According to GW (G₀W₀@PBE), zinc-blende GaN (space group F-43m) (+2.4% uniaxial strain along [001]) has a computed electronic band gap of 2.29 eV. Measurements on unstrained GaN (zincblende, F-43m) find a band gap of 3.23 eV (direct, modulated photoreflectance).